amorphous SiO$_2$ surface bearing 4.1 OH groups per nm², reaction O-[C3H9Si]* + MoO2Cl2 → O-MoOCl2(O[C3H9Si])* at a full inhibitor layer of (dimethylamino)trimethylsilane (bound by SiMe3(NMe2) + H* → SiC3H9* + C2H7N; 2.8 per nm²), in-plane cell area 1.45 nm² | r²SCAN+rVV10 (remark: an unconfirmed saddle; one patch of a glass that a learned potential made; the slab has a lower form) | reacting Si-O distance at the transition state (shorter of two) 2.04 Å | reacting Si-O distance at the transition state (longer of two) 2.05 Å | reacting Mo-O distance at the transition state 2.21 Å